Simulation summary

With GGA-PBEsol, we obtain for ZnTe (-4.5% axial strain in the [110] direction) a strain energy E$_s$ of 12.73 meV per atom and a stress along the uniaxial loading direction (positive for tension) of -3.247 GPa.